Calculated properties

Calculations on an isolated pair of neutral Be and Ta atoms (lowest electronic state found, relative to the separate atoms) with scalar-relativistic Hartree-Fock (remark: not checked against measurements; lacks spin-orbit coupling, which matters here) yield an interaction energy (2.2 Å apart) of -0.180 eV. Calculations on the vacancy-mediated Zr self-diffusion jump in ZrAl [Cmcm] (jump distance 4.27 Å, fractional displacement (0, 0, 1)) with LAK + a wind-force scattering model (remark: the same calculation in r2SCAN missed its lab check; may depend on the cell's size; its sign is often wrong in transition metals) yield an electron-wind coefficient K, the wind's effective charge times the resistivity (negative if pushed along the electron flow) (current along the jump) of -398 μΩ cm. With harmonic transition-state theory on optB88-vdW//rev-vdW-DF2, we obtain for *PH3 → *PH2 + *H over Rh(111) (remark: the same calculation in rev-vdW-DF2 missed its lab check on barriers; the saddle is mainly another motion than the bond's breaking) a log10 of the forward rate constant in s⁻¹ (200 °C) of 10.7, a log10 of the forward rate constant in s⁻¹ (300 °C) of 10.9, a log10 of the forward rate constant in s⁻¹ (400 °C) of 11.1, a log10 of the backward rate constant in s⁻¹ (300 °C, per site at unit coverages) of 5.2 and a log10 of the reaction probability per collision from the gas (300 °C) of 0.0. With HSE06 on r2SCAN geometries, we obtain for an O atom (of a hydroxyl; neighbours Zn at 1.94 Å (which has 4 O), In at 2.15 Å (5 O); H at 0.971 Å; 0.97 Å from the defect) at an O vacancy holding two H (charge +2; as one H on metal and a hydroxyl; the missing O was bonded to 1 In, 1 Ga and 2 Zn; nearest metals Ga at 1.8 Å, Zn at 2.1 Å, In at 2.5 Å, Zn at 2.9 Å and Zn at 3.5 Å) in amorphous indium gallium zinc oxide with an atomic ratio of In:Ga:Zn = 4:2:3 (remark: such values missed their lab check; a learned potential made the glass) a quadrupole coupling C_Q of ¹⁷O of -6.10 MHz and a field-gradient asymmetry η of 0.54. With ωB97M-V/SMD//B3LYP-D4, we obtain for the aqueous oxidation of the Si-Sn bond of SiF3-SnH3 (a cluster model of SiGeSn) by HO2⁻ (3 further explicit waters, etchant at 1 mol/L, multistep oxidation) (remark: this method missed its lab check; in ωB97M-V/SMD it lies below a neighboring minimum, so is no barrier from that side) a Gibbs energy of the fourth transition state relative to the separated reactants (H transfer, 25 °C) of -52.9 kJ/mol. Calculations on wurtzite ZnO with Mg on 66.7% of the cation sites (stress-free, one quasi-random Mg32Zn16O48 cell) with PBEsol (remark: not checked against measurements) yield a longitudinal sound speed along c at open circuit of 7.15 km/s. Calculations on a Zn atom (bonded to 3 O and 1 H; to 4 O without the defect; 2.15 Å from the defect) at an O vacancy holding two H (charge +2; as one H on metal and a hydroxyl; the missing O was bonded to 1 In, 1 Ga and 2 Zn; nearest metals Ga at 1.9 Å, Zn at 2.0 Å, Zn at 2.2 Å, In at 3.1 Å and Ga at 3.5 Å) in amorphous indium gallium zinc oxide with an atomic ratio of In:Ga:Zn = 1:3:6 with HSE06 on r2SCAN geometries (remark: such values missed their lab check; a learned potential made the glass) yield a quadrupole coupling C_Q of ⁶⁷Zn of 45.6 MHz. Calculations on MoF6* + SiI3* -> MoF5* + SiFI3* on Si-terminated tetragonal MoSi2 (112) with harmonic transition-state theory on RPBE//rev-vdW-DF2 (remark: an adsorbate has partly split; only an estimate, as no saddle converged; further bonds break past the saddle) yield a log10 of the backward rate constant in s⁻¹ (300 °C, per site at unit coverages) of -3.0.